{"compound": "stibnite Sb2S3", "space_group": "Pnma, orthorhombic", "system": "gold incorporated on the antimony sublattice (Au(Sb)), Wyckoff 4c, CN = 6 (S), d_avg = 2.84 Å", "method": "r2SCAN+rVV10", "nearest-neighbour Au–S distance, charge state +2 [Å]": 2.37, "off-center displacement of Au (charge state +2) [Å]": 1.01, "nearest-neighbour Au–S distance, charge state 0 [Å]": 2.37, "off-center displacement of Au (charge state 0) [Å]": 0.91, "nearest-neighbour Au–S distance, charge state -2 [Å]": 2.35, "off-center displacement of Au (charge state -2) [Å]": 1.51}